hybrid DFT (HSE06) gives AlAsO4 (space group I-4) (+3% equibiaxial strain in (001), other strain components zero) (remark: doubtful: two programs disagree under PBEsol) a shortest O–neighbor distance in the first coordination shell of 1.675 Å.

DFT (PBEsol) predicts that BaSr2Ga3Sn3H3 (space group R3) has an E_form of -0.53 eV/atom.

HSE06+D3(BJ) gives MoO2 (space group R3m) a calculated energy gap of 1.14 eV.

DFT (r2SCAN) predicts that Y4Sn3Ge (space group Cm) has an electronic DOS in a window of about ±0.4 eV centered on the Fermi energy of 0.500 states/eV per atom, a Γ-point frequency of the computational cell's topmost phonon branch of 190.2 cm^-1 and a ΔH_mix relative to YSn (Cmcm) and YGe (Cmcm) of 25.48 meV/atom.